Computed values

Within harmonic transition-state theory on rev-vdW-DF2, the reaction SiH3* → SiH2* + H* on Co/Si-terminated CoSi2(110) (remark: this method missed its lab check on barriers) is found to have a log10 k_f(200 °C) in s⁻¹ of 11.9, a log10 k_f(300 °C) in s⁻¹ of 12.2, a log10 k_f(400 °C) in s⁻¹ of 12.4 and a log10(k_rev/s⁻¹) at 300 °C, per site at unit coverages of 12.2.

Within rev-vdW-DF2, CH2CC(O)CHCCC adsorbed on Ir(211) is found to have a nearest surface Ir distance from adsorbate C of 1.94 Å, a largest C-C bond length inside the adsorbate of 1.51 Å and an adsorbate C–O bond length of 1.22 Å.

The reaction [C7H5O]* + MoCl5 → Cl* + [C7H5O]MoCl4* at a full inhibitor layer of benzaldehyde (bound by benzaldehyde → C7H5O* + ½ H2; 2.0 per nm²) on clean tungsten (110) surface (A = 1.48 nm² per cell) was studied in r²SCAN+rVV10, where its Bader charge of the reacting W atom at the transition state equals 0.27 e, its Bader charge of the reacting O atom at the transition state equals -1.18 e, its Bader charge of the reacting Mo atom at the transition state equals 2.07 e and its Bader charge of the reacting Cl atom at the transition state equals -0.55 e.

Within rev-vdW-DF2//r²SCAN+rVV10, the reaction O-H* + O-AlCl2* → (O)2AlCl* + HCl (later ligand exchange; following O-H* + AlCl3 → O-AlCl2* + HCl; the grafted Al is bonded to one O and one OH of the surface) on amorphous SiO2 with 4.1 OH per nm² (1.45 nm² cell) (remark: not checked against measurements; one patch of a glass that a learned potential made) is found to have a reaction energy to separated products at the most favorable site found of 1.37 eV.

Within PBEsol on r²SCAN geometries, the model's 4 Mo atoms bonded to ten Mo and two Al in the electrode in a stack of a-Al2O3 between molybdenum (110) contacts (remark: atoms' shifts narrowly missed their lab check; one small model of the interface; the stack has a lower, rebuilt form) is found to have a mean initial-state Mo 3d CLS relative to the average BE in the electrode interior of -0.24 eV, a lowest Mo 3d binding energy shift without final-state screening, with zero at the mean line in the electrode interior of -0.39 eV and a maximum initial-state Mo 3d core-level shift relative to the mean line inside the electrode of -0.10 eV.

Within r²SCAN+rVV10, the reaction Ru(CO)3(tmm·H)* + H2 → RuH(CO)3* + tmm·H2 on amorphous Al2O3 (7.2 OH per nm²) with Ru(tmm)(CO)3 chemisorbed as O-Ru(CO)3(tmm·H)* via H transfer from O-H* to the tmm ligand (A = 1.11 nm² per cell) (remark: one patch of a glass that a learned potential made; the precursor's own reaction is doubtful; the slab has a lower form) is found to have a final-state (FS) bond length of the new Ru–H bond of 1.62 Å.

Within r²SCAN+rVV10 on rescaled rev-vdW-DF2 geometries, the Pt_Si defect 3.0 Å beneath the Co/Si-terminated (100) surface of CoSi (remark: the same calculation in rev-vdW-DF2 missed its lab check on pure metals; the slab may have a lower magnetic state; the clean slab may be magnetic) is found to have a substitutional formation energy E_form (Pt supplied by solid platinum, Si removed to solid silicon) of 2.33 eV.

Within r²SCAN, a Ga atom (bonded to 4 O; 2.42 Å from the defect) at interstitial H (charge +1; as a hydroxyl; nearest metals Ga at 2.4 Å, Zn at 2.5 Å, Zn at 2.7 Å, Zn at 2.7 Å and Zn at 3.2 Å) in amorphous InGaZnO4 of low density (4.75 g/cm³) (remark: not checked against measurements; a learned potential made the glass; without the cell's charged background, about 0.2 eV higher per unit of positive charge; with the core hole its sign may differ) is found to have an initial-state Ga 1s core-level shift (CLS) from the mean Ga binding energy in the defect-free film of 0.25 eV and an initial-state contribution to the Ga 1s binding energy shift, referenced to the same atom with no defect present of 0.46 eV.

Within ωB97M-V//ωB97X-D3(BJ), gaseous C2F5 (name: pentafluoroethyl radical) is found to have a C(2p) character of the attached electron's orbital at the anion's equilibrium geometry of 52 %, a F(2p) character of the attached electron's orbital at the anion's equilibrium geometry of 22 %, a C(2s) character of the attached electron's orbital at the anion's equilibrium geometry of 20 %, a proportion of the added electron's orbital lying outside the occupied shells of the free atoms at the optimized anion geometry of 6 % and a root-mean-square (RMS) radius of the orbital occupied by the extra electron in the geometry-optimized anion of 1.3 Å.

Within r²SCAN-D4//ωB97X-D3(BJ), the gas-phase dissociation GaMeI2 → GaI2 + CH3 (remark: not checked against measurements) is found to have a bond dissociation energy (BDE) at 0 K of 2.72 eV.

Within DD-r²SCAN + one-dimensional multiphonon theory with HSE06 coupling, Rh on Si's site in 4H-SiC (space group P63mc) (on the hexagonal site of Si, net spin 1 μB at charge 0 and 2 μB at charge -1) (remark: from an extrapolated curve; other routes probably dominate; such values missed their lab check badly, and real capture can be far faster) is found to have a direct multiphonon electron capture cross-section at 300 K, charge state 0 of 1.1e-18 cm².

Within r²SCAN+rVV10, Gd-doped m-Hf0.5Zr0.5O2 (P21/c), 12.5 cat% Gd, with 3.12% compensating O vacancies (relaxed lattice parameters and positions (zero stress), one Hf14Zr14Gd4O62 SQS, no configurational averaging) is found to have an average Bader charge of Gd of 2.20 e, an average Bader charge of Hf of 2.71 e, an average Bader charge of Zr of 2.68 e and an average Bader charge of O of -1.36 e.

the surface reaction CH2C(O)O_ads → CHC(O)O_ads + H_ads on single-crystal Ru(10-15) was studied in harmonic transition-state theory on rev-vdW-DF2 (remark: this method missed its lab check on barriers), where its log10 k_f(200 °C) in s⁻¹ equals 7.9, its log10 k_f(300 °C) in s⁻¹ equals 8.8, its log10 k_f(400 °C) in s⁻¹ equals 9.5 and its log10(k_rev/s⁻¹) at 300 °C, per site at unit coverages equals 7.1.

dissociative electron ionisation of an isolated MoO2Br2 molecule into MoOBr2⁺, atomic oxygen and 2 outgoing electrons was studied in ωB97M-V//ωB97X-D3(BJ) (remark: not checked against measurements), where its thermodynamic threshold energy at 0 K equals 14.85 eV.

Within collision theory for hard spheres 5 Å across, the gas-phase insertion PtCl2(CO)2 + SiH2 → Pt(SiH2Cl)Cl(CO)2 (remark: not checked against measurements; no saddle was found, and the real rate may be far lower; may be far slower at low pressure) is found to have an upper bound on log10(k_∞/cm³ molecule⁻¹ s⁻¹) at 100 °C of -9.4, an upper bound on log10(k_∞/cm³ molecule⁻¹ s⁻¹) at 200 °C of -9.3, an upper bound on log10(k_∞/cm³ molecule⁻¹ s⁻¹) at 300 °C of -9.3 and an upper bound on log10(k_∞/cm³ molecule⁻¹ s⁻¹) at 400 °C of -9.2.

diffusion of the Al self-interstitial along the Σ5 (210)[001] symmetric tilt grain boundary in CsCl-type NiAl was studied in r²SCAN (remark: not checked against measurements; a path might leave an antisite behind; may depend on the cell's width), where its activation energy for migration along [1-20] equals 1.78 eV.

gaseous InHMe (name: hydrido(methyl)indium) was studied in ωB97M-V//ωB97X-D3(BJ), where its In(5p) character of the hole left by vertical ionisation equals 44 %, its In(5s) character of the hole left by vertical ionisation equals 24 %, its C(2p) character of the hole left by vertical ionisation equals 12 %, its H(1s) character of the hole left by vertical ionisation equals 11 %, its weight of the vertical-ionisation hole orbital outside the span of the occupied free-atom shells equals 7 % and its r_rms of the orbital vacated on vertical ionisation equals 1.9 Å.

the decomposition of adsorbed CH3C to adsorbed CH3 and adsorbed atomic carbon over the Si-terminated (021) surface of C49-phase TiSi2 (lattice constants a < c < b) was studied in rev-vdW-DF2 (remark: not checked against measurements), where its ΔE of reaction with adsorbates at infinite separation equals -0.40 eV.

Within B2GP-PLYP-D3(BJ)//ωB97X-D3(BJ), the dissociation of an isolated GeHBr3 molecule into GeBr3 and H⁻ upon capture of a free electron (remark: not checked against measurements) is found to have a thermodynamic threshold energy at 0 K of 2.57 eV.

The Co_{Zn} defect in zinc-blende ZnSe was studied in DD-RSH-CAM, where its nearest-neighbour Co–Se distance, charge state 0 equals 2.48 Å and its Δr(Co) from the lattice site, q = 0 equals 0.02 Å.

Within r²SCAN, wurtzite GaN containing 33.3 at.% gadolinium relative to total cations ((0001) film, 0% biaxial strain, one Ga32Gd16N48 SQS) (remark: not checked against measurements) is found to have an a lattice parameter of 3.413 Å and a lattice constant c of 5.370 Å.

Within r²SCAN+rVV10, Ge-alloyed Al(111), with a top-layer Ge fraction of 0.25 (remark: the added element's arrangement is assumed) is found to have a WF of 4.20 eV.

tetragonal (P42/nmc) HfO2 with Sn on 12.5% of the cation sites (stress-free, one quasi-random Hf28Sn4O64 cell) was studied in DFT-LDA (remark: not checked against measurements; the tetragonal cell is distorted, and is tetragonal only on average), where its minimum pseudocubic lattice parameter equals 5.017 Å, its pseudocubic lattice parameter b_pc, with a_pc ≤ b_pc ≤ c_pc equals 5.025 Å and its largest of the three pseudocubic cell lengths equals 5.155 Å.

Within GGA-PBEsol, the V_{Ir} defect in Al1 Ir1 (space group Pm-3m, no. 221) (remark: the same calculation in r2SCAN missed its lab check on diffusion in compounds; pairs of vacancies form at almost no cost in this crystal) is found to have an effective defect formation energy in the stoichiometric compound at 300 °C of 0.12 eV.

dissociative electron ionisation of an isolated AsO2Br molecule into AsOBr⁺, atomic oxygen and 2 outgoing electrons was studied in r²SCAN-D4//ωB97X-D3(BJ) (remark: not checked against measurements), where its thermodynamic threshold energy at 0 K equals 13.32 eV.

An O atom (bonded to 2 In and 1 Ga; 3.82 Å from the defect) at an O vacancy holding one H (charge +1; as H on metal; the missing O was bonded to 4 In; nearest metals In at 2.0 Å, In at 2.4 Å, In at 2.5 Å, In at 2.6 Å and In at 3.2 Å) in amorphous ternary oxide containing indium and gallium in a mole ratio of 3 to 1 was studied in r²SCAN (remark: not checked against measurements; a learned potential made the glass; without the cell's charged background, about 0.2 eV higher per unit of positive charge; with the core hole its sign may differ), where its initial-state O 1s core-level shift (CLS) from the mean O binding energy in the defect-free film equals 0.33 eV and its initial-state contribution to the O 1s binding energy shift, referenced to the same atom with no defect present equals -0.01 eV.

Within rev-vdW-DF2//r²SCAN+rVV10, the reaction H* + H* → H2(g) (recombinative desorption) at neighbouring atoms of two dimers in one row (Si-H and Si-H) on otherwise clean Si(001)-2×1 with an in-plane strain of −1.5% (A = 2.29 nm² per surface cell) (remark: not checked against measurements; a state with two lone dangling bonds may have a lower, spin-polarized form) is found to have a ΔE_rxn (separated products) of 1.43 eV, a reaction energy, final state = products on the surface before desorption of 1.36 eV and an energy required to desorb the gaseous product of 0.07 eV.

Ca5Ag3 (space group I4/mcm) (r2SCAN structure) was studied in LAK + Boltzmann transport with a constant relaxation time (remark: the same calculation in r2SCAN missed its lab check on Hall coefficients for a constant mean free path), where its ordinary Hall coefficient for B ∥ a and ω_cτ ≪ 1 at 295 K (R_H < 0 for electrons) equals -9.81 ×10⁻¹⁰ m³/C, its low-field ordinary R_H (295 K, H ∥ c) equals -5.22 ×10⁻¹⁰ m³/C and its ordinary Hall coefficient R_0 in the weak-field limit at 295 K, averaged over directions (negative for electron-like carriers) equals -8.28 ×10⁻¹⁰ m³/C.

gaseous Mg(SMe)2 (name: bis(methanethiolato)magnesium) was studied in CCSD(T)//ωB97X-D3(BJ) (remark: not checked against measurements), where its IE_v equals 8.83 eV, its first adiabatic ionization energy equals 8.55 eV, its vertical electron affinity EA_v equals 0.16 eV, its adiabatic electron affinity E_ea equals 0.92 eV and its vertical electron detachment energy of the anion equals 1.59 eV.

gaseous Pd(PF3) (name: (trifluorophosphine)palladium) was studied in ωB97M-V//ωB97X-D3(BJ) (remark: not checked against measurements), where its IE_v equals 8.76 eV, its first adiabatic ionization energy equals 8.40 eV, its vertical electron affinity EA_v equals 0.40 eV, its adiabatic electron affinity E_ea equals 0.52 eV and its vertical electron detachment energy of the anion equals 0.60 eV.

A Ga atom (neighbours O at 1.89, 1.90 and 1.91 Å; nearest metal Zn at 3.02 Å; 1.78 Å from the defect) with the most spin in its sphere at an O vacancy (charge +1; the missing O was bonded to 3 In and 1 Ga; nearest metals Ga at 1.8 Å, In at 2.4 Å, In at 2.4 Å, In at 2.5 Å and Ga at 3.6 Å) in amorphous In-Ga-Zn-O (In:Ga:Zn = 2:1:2) was studied in LAK on r²SCAN geometries (remark: not checked against measurements; a learned potential made the glass; the isotropic part lacks core polarization; this form is never the stable one in HSE06), where its isotropic hyperfine parameter for ⁶⁹Ga equals 2422 MHz, its ⁶⁹Ga principal HFCC (smallest in magnitude) equals 2346 MHz, its principal ⁶⁹Ga HFCC (middle in magnitude) equals 2348 MHz and its ⁶⁹Ga hyperfine tensor eigenvalue of greatest magnitude equals 2573 MHz.

A C atom (in C5H7O2; bonded to 3 H and C; C-C 1.49 Å) of reacted acetylacetone (enol) (split into C5H7O2 (on Al and N) and H (on N)) on bare AlN (10-10) substrate (coverage 1.08 × 10¹⁴ cm⁻²) was studied in PBEsol ΔSCF on r²SCAN+rVV10 geometries (remark: its lab check passed, but had no case like this; other products may be lower), where its E_B(C 1s) (adsorbate-free surface E_vac = 0, calibrated to one experimental line) equals 289.54 eV.